Simulation summary

Compound; Symmetry; Case; measured; Functional; Result
Cu₂InBS₄; I-4; -; -; hybrid DFT (HSE06); theoretical band gap 2.5 eV
full-Heusler Co₂FeAl(110); -; -; -; RPBE; adsorption energy of H by RPBE -0.65 eV
Be₇Cd₈SnGe₁₆P₃₂; I-4; -; -; r2SCANh; formation energy -0.2 eV/atom
Fe₃Co₄Si; I4/mmm; V_Fe×; -; DFT (r2SCAN); change of the net moment by a vacancy -6.19 μB
Nb2VC2; R-3m; -; -; DFT (r2SCAN); volume 12 Å³/atom
Y₈Sc₂₃TcO₄₈; P2; -; -; PBE0; theoretical band gap 3.1 eV
B4 zinc monoxide; -; -; formation enthalpy = -348.3 kJ/mol (zincite, 298 K); DFT (r2SCAN); formation energy -1.6 eV/atom
Ca2Sn3O8; C2/m; -; -; DFT (r2SCAN); magnetic moment 0.0 μB/atom
ScRuGe₂; Pbam; -; -; DFT (r2SCAN); "shear modulus 83 GPa; Young's modulus 210 GPa"
ScRuIn; I4mm; -; -; DFT (r2SCAN); theoretical band gap 0.3 eV
alpha-trisilicon tetranitride; -; Cᵢ; -; DFT (r2SCAN); "volume that one added C atom takes up 16.2 Å³; change of the cell's net moment with one C atom added 0.00 μB"
Cs3OBr; P63/mmc; -; -; hybrid DFT (HSE06); theoretical least direct gap 3.01 eV
La2TlN; Cmcm; -; -; DFT (r2SCAN); "density 8.39 g/cm³; energy above competing phases 34 meV/atom; cohesive energy 4.71 eV/atom; states at Fermi level 0.57 per eV per atom"
Nb7Re; I4/mmm; -; -; DFT (r2SCAN); formation energy -0.1 eV/atom
Sr₂GdRuO₆; P2₁/c; -; -; DFT (r2SCAN); "largest atomic moment 6.82 μB; magnetisation 0.00 T; lead of parallel spins over the best other order -36 meV per magnetic atom"
Pd₅ZnS(001); P4/mmm; -; -; RPBE; "adsorption energy of O by RPBE 1.32 eV; adsorption energy of OH by RPBE 0.90 eV; adsorption energy of O less that of OH by RPBE 0.42 eV"
Ti₁₂Sn₃SiO₃₂(021); C2; -; -; DFT (r2SCAN); surface energy 1.2 J/m2
KSn₃Te₄(010); Cmmm; -; -; r2SCAN+rVV10; work function 4.5 eV
VAl₁₀; Fd-3m; -; -; DFT (r2SCAN); magnetic moment 0.0 μB/atom
Ti₆TaRe₂(001); C2/m; -; -; DFT (r2SCAN); work function 3.6 eV
C3S (Ca₃SiO₅); P6₃mc; (10-10) surface plane; -; DFT (r2SCAN); surface energy 1.3 J/m2
Zr₄CN; I4₁md; -; -; DFT (r2SCAN); "shear modulus 95 GPa; Young's modulus 240 GPa"
B2 ScAg(110); Pm-3m; -; -; DFT (r2SCAN); surface energy 1.3 J/m2
Ba₃Ta₂O₇; I4/mmm; -; -; DFT (r2SCAN); "shear modulus 71 GPa; Young's modulus 183 GPa"